Calculated properties

BaCa2F6 (space group C2/m, no. 12)
functional: r2SCAN
magnitude of e²qQ/h at the Ca site: 2.05 MHz
highest pure quadrupole resonance frequency of calcium: 0.427 MHz

CsCl-type AuTm (space group Pm-3m, no. 221)
functional: r2SCAN
unscreened Drude ħω_p: 5.94 eV
ħω of the lowest plasmon: 11.79 eV
localised surface plasmon Q factor (−ε1/ε2) for 633 nm light: 1.2
percentage of solar radiation absorbed by an opaque slab: 34 %
VLT (10 nm film): 56 %
absorptive part ε2 of the interband dielectric function averaged from 800 to 2500 nm: 30

O12P4RbTm (space group P21/c, no. 14)
functional: r2SCAN
E_f: -2.7 eV atom⁻¹

BaYBS4 (space group P21/m)
functional: r2SCAN shifted to the HSE06 gap
n(589 nm) at 51° from the a axis: 2.41
refractive index nb at 589 nm: 2.42
refractive index n for 589 nm light polarised at 32° to the c axis: 2.47